{"compound": "w-aluminium nitride", "system": "zirconium dopant on an aluminum site complexed with a beryllium dopant on an aluminum site, charge +1, spin 1/2, about C1 symmetry, nucleus: Al with 4 N at 1.87 to 1.89 Å, 1.88 Å from the atom with the most spin", "method": "PBEsol on HSE06 geometries", "quadrupole coupling eQVzz/h of ²⁷Al [MHz]": -3.26, "net spin on the atom (in its Voronoi cell) [electrons]": 0.001}
{"compound": "alpha-aluminium oxide", "system": "lithium dopant on an aluminum site, charge -1, spin 1/2, about C1 symmetry, nucleus: Al with 6 O at 1.86 to 1.95 Å, 1.92 Å from the atom with the most spin", "method": "r2SCAN on HSE06 geometries", "quadrupole coupling eQVzz/h of ²⁷Al [MHz]": 4.06, "net spin on the atom (in its Voronoi cell) [electrons]": -0.006}